Calculated properties

* Ce3Ru4Ge13 in P42mc, No. 105: DFT (r2SCAN) states at the Fermi level 0.49 per eV per atom
* RbCrH2F6 in C2/c: r2SCAN+U+rVV10 shifted to the HSE06 gap refractive index at 589 nm (at 5° from a) 1.41, refractive index at 589 nm (nearly perpendicular to the ab plane) 1.46, refractive index at 589 nm (along b) 1.46
* Fe5Co2Ni3 in C2/m, No. 12: DFT (r2SCAN) site moments (Co) 1.94 μB
* ScSe2I2 in P-1, No. 2: r2SCAN+rVV10 calculated least direct gap with spin-orbit coupling 1.08 eV
* Sr2Pd6GaGe in C2/m: DFT (r2SCAN) field gradient Vzz (Sr) -0.68 ×10²¹ V/m², field gradient's asymmetry (Sr) 0.98, quadrupole coupling size (Sr) 5.02 MHz, highest NQR line (Sr) 0.768 MHz, field gradient Vzz (Ga) -13.3 ×10²¹ V/m², field gradient's asymmetry (Ga) 0.11
* CaAu2P in Cm, No. 8: DFT (r2SCAN) reflectance (450 nm) 52 %, reflectance (550 nm) 34 %, reflectance (633 nm) 29 %, reflectance (650 nm) 29 %
* LuPt2Be in Cmcm, No. 63: DFT (r2SCAN) unscreened plasma energy of free electrons 4.25 eV, least unscreened plasma energy over polarisations 3.90 eV, lowest plasmon 13.90 eV, plasmonic quality −ε1/ε2 at 633 nm 0.16, sunlight absorbed by an opaque piece 41 %, daylight through a 10 nm film 26 %
* ZrTi4Zn in P4/mmm, No. 123: DFT (r2SCAN) interband ε2 (3 eV) 15, interband ε2 (5 eV) 6.7